wurtzite GaN [P63mc], Li on Ga's site next to O on N's site, charge +1, spin 1, about C1 symmetry
functional: HSE06
net spin on all the Ga atoms: -0.04 electrons
net spin on all the Li atoms: 0.07 electrons
net spin on all the N atoms: 1.97 electrons
net spin on all the O atoms: 0.01 electrons

amorphous In-Ga-O with In:Ga = 1:2, O atom (bonded to 1 In and 2 Ga; 2.37 Å from the defect) at interstitial H (charge -1; as a hydroxyl; nearest metals Ga at 2.4 Å, Ga at 2.4 Å, Ga at 2.5 Å, In at 2.6 Å and Ga at 3.1 Å)
functional: r²SCAN
remark: such values missed their lab check; a learned potential made the glass; metals trap two of the electrons, and in HSE06 such forms are almost never as stable as charge +1; includes a lasting rearrangement of the glass
quadrupole coupling C_Q of ¹⁷O: 5.26 MHz
field-gradient asymmetry η: 0.19

thermal ALD of Mo5Si3 on Si-terminated Mo5Si3(110) from MoO2Cl2, then SiH2I2, doses: 10 Pa for 2 s then 100 Pa for 10 s, with 5 s purges
functional: a mean-field microkinetic model on optB88-vdW//rev-vdW-DF2 (worse than guessing on published processes)
remark: this model missed its lab check; some by-products' volatility is assumed; saturation is unsure, as dense layers rebuild the surface; no growth of Mo5Si3, with solid SiO2 favoured; that may be false, as this functional puts deposition too far uphill
net Mo growth per cycle (100 °C): 0.00 atoms/nm²
net Si growth per cycle (100 °C): 0.00 atoms/nm²
net Mo growth per cycle (200 °C): 0.00 atoms/nm²
net Si growth per cycle (200 °C): 0.00 atoms/nm²
net Mo growth per cycle (300 °C): 0.00 atoms/nm²
net Si growth per cycle (300 °C): 0.00 atoms/nm²

NiSi [Pnma], Os on Ni's site, rich limits set by the pure elements or spontaneous vacancies, ignoring other compounds
functional: RPBE on r²SCAN geometries
remark: not checked against measurements
solution energy (Ni-rich, Os from bulk Os): 0.34 eV
solution energy (Si-rich, Os from bulk Os): -0.59 eV

c-In<sub>2</sub>O<sub>3</sub>, Ga-Zn pair (GaIn–ZnIn), charge 0, spin 1/2, on the In site with 6 O at a mean 2.18 Å and the In site with 6 O at a mean 2.19 Å, about C1 symmetry, nucleus: Ga with 6 O at 1.97 to 2.12 Å, part of the defect, 2.12 Å from the atom with the most spin
functional: HSE06
remark: a lower, rearranged state exists; the isotropic part lacks core polarization
principal ⁶⁹Ga hyperfine value (smallest in size): -41.8 MHz
principal ⁶⁹Ga hyperfine value (middle in size): -43.5 MHz
principal ⁶⁹Ga hyperfine value (largest in size): -44.3 MHz

the reaction Ir(EtCp)(chd)* → Ir(chd)* + (EtCp)* on Ir(111) precovered with 5.6 NH per nm², 1.61 nm² cell, chd: 1,3-cyclohexadiene
functional: harmonic transition-state theory on optB88-vdW//rev-vdW-DF2
remark: the same calculation in rev-vdW-DF2 missed its lab check on clean surfaces' barriers; the layer rearranges into a lower form than its reference; counts from the reactant's rearranged layer; the top may be too high, as its layer is in a higher form than the reactant's; the search may have missed a lower arrangement of the layer; the path may rise further; only an estimate, as no saddle converged; may be too fast, as any rise to the separated fragments isn't counted
log10 of the forward rate constant in s⁻¹ (200 °C): -2.3
log10 of the forward rate constant in s⁻¹ (300 °C): 0.3
log10 of the forward rate constant in s⁻¹ (400 °C): 2.1

otherwise hydrogen-covered silicon (001)-(2×1) surface, reaction SiF4(g) → SiF3* + F* (dissociative adsorption) at neighbouring atoms of two dimers in one row (bare Si and bare Si), cell cross-section 2.36 nm² parallel to the surface
functional: rev-vdW-DF2//r²SCAN+rVV10
remark: r2SCAN+rVV10 missed its lab check on barriers
activation barrier (from the adsorbed state): 0.23 eV
transition-state energy (relative to the separated reactants): 0.02 eV
reverse barrier: 2.13 eV
overall barrier (largest rise from any state to a later one): 0.23 eV

amorphous In-Ga-Zn oxide (In:Ga:Zn = 4:1:1), O atom (bonded to 1 In, 1 Ga and 1 Zn; 3.24 Å from the defect) at an O vacancy with one H 3.2 Å away (charge -1; as H on metal; the missing O was bonded to 2 In, 1 Ga and 1 Zn; the metals nearest to the vacant site are Ga at 1.5 Å, In at 1.9 Å, In at 2.1 Å, Ga at 3.7 Å and In at 3.8 Å)
functional: LAK on r²SCAN geometries
remark: such values missed their lab check; a learned potential made the glass; it may ionize in a larger cell; metals trap two of the electrons, and in HSE06 such forms are almost never as stable as charge +1; includes a lasting rearrangement of the glass
quadrupole coupling C_Q of ¹⁷O: 5.18 MHz